an InPb₂Bi(112̄2) slab (space group P6̄m2, hexagonal) was studied in r2SCAN+rVV10, where its work function equals 3.9 eV.

Within r2SCAN, a ScMnNi₂(211) slab (space group P4/mmm, tetragonal) is found to have a work function of 3.7 eV.

Within r2SCAN, a Zr₂Nb(011̄1) slab (space group P3̄m1, trigonal) is found to have a work function of 4.0 eV.

Within r2SCAN+rVV10, a LiGaGeSi₄As₂(112̄0) slab (space group P3m1, trigonal) is found to have a work function of 4.9 eV.

a HfZrO(102) slab (space group P2₁/c, monoclinic) was studied in r2SCAN, where its work function equals 3.8 eV.

a NbO-type MoN(110) slab was studied in r2SCAN, where its work function equals 4.1 eV. In experiments on MoN (phase not stated), the work function is 5.33 eV (capacitor top electrode material).

a Li₈Sb(202̄1) slab (space group P3̄m1, trigonal) was studied in r2SCAN, where its work function equals 2.6 eV.

Within r2SCAN, a Sc₂Tc₃Ru(101̄0) slab (space group P6₃/mmc, hexagonal) is found to have a work function of 3.5 eV.

a Ti₅Ge₂N₈(0001) slab (space group R3̄m, rhombohedral) was studied in r2SCAN, where its work function equals 5.3 eV.

an ordered Zr₀.₅Ti₀.₅B₂(101̄3) slab (space group P6/mmm, hexagonal) was studied in r2SCAN, where its work function equals 4.1 eV.

Within r2SCAN, a W₅B₂C₄(101̄1) slab (space group P6₃/mmc, hexagonal) is found to have a work function of 5.1 eV.

an AgO(121) slab (space group P4₂/m, tetragonal) was studied in r2SCAN, where its work function equals 5.5 eV.

a W₂Be₂C₃(0001) slab (space group P6₃/mmc, hexagonal) was studied in r2SCAN, where its work function equals 3.4 eV.

a TaMo(151) slab (space group Cmmm, orthorhombic) was studied in r2SCAN, where its work function equals 4.4 eV.

The (112) surface of PdHgAs (space group I4/mmm) was studied in PBEsol, where its work function equals 4.8 eV.

Within r2SCAN, a MnIrSn(011) slab (space group Cmcm, orthorhombic) is found to have a work function of 4.2 eV.

The (010) surface of Lu2Sc4SiS5 (space group Cmcm) was studied in r2SCAN, where its work function equals 3.3 eV.

a HfTaNi(112) slab (space group P4/mbm, tetragonal) (spin-restricted) was studied in r2SCAN, where its work function equals 4.0 eV.

Within r2SCAN, a rock-salt LuTe(100) slab (space group Fm3̄m, cubic) is found to have a work function of 3.3 eV.

a Li₂AuSn(110) slab (space group F4̄3m, cubic) was studied in r2SCAN, where its work function equals 4.1 eV.

The (001) surface of ScHf4C5 (space group I4/m) was studied in r2SCAN, where its work function equals 4.4 eV.

Within r2SCAN, a Fe₂Pd(011) slab (space group Immm, orthorhombic) is found to have a work function of 4.2 eV.

a Sc₂SiBSe(0001) slab (space group P6̄m2, hexagonal) was studied in r2SCAN, where its work function equals 5.0 eV.

a Zr₅N₄(100) slab (space group Cmmm, orthorhombic) was studied in r2SCAN, where its work function equals 2.6 eV.

Within r2SCAN, a LiTi₃O₄(101) slab (space group C2/m, monoclinic) is found to have a work function of 2.0 eV.

a La₂GaGe₂(111) slab (space group C2/m, monoclinic) was studied in r2SCAN, where its work function equals 3.0 eV.

Within r2SCAN, a K₃La₂O₄(0001) slab (space group P3̄m1, trigonal) is found to have a work function of 3.2 eV.

Within r2SCAN, a Mn₂Fe₃Co₄(001) slab (space group I4/mmm, tetragonal) is found to have a work function of 3.6 eV.

The (001) surface of Y4BiMgSe4 (space group I4/m) was studied in r2SCAN+rVV10, where its work function equals 2.7 eV.

Within PBEsol, a TaMn(110) slab (space group Pm3̄m, cubic) (spin-restricted) is found to have a work function of 4.7 eV.

a MgFe₂As₂(101̄) slab (space group P2/c, monoclinic) was studied in r2SCAN, where its work function equals 4.0 eV.

a PaFeSb(110) slab (space group F4̄3m, cubic) was studied in r2SCAN, where its work function equals 3.7 eV.